First-principles data

Calculations on the gas-phase dissociation ZnMe(CH2SiMe3)⁻ → ZnMe + CH2SiMe3⁻ with ωB97M-V//ωB97X-D3(BJ) (remark: not checked against measurements; more diffuse functions might bind the anion more; the ion is at best metastable) yield a reaction energy for dissociation at 0 K of 1.96 eV.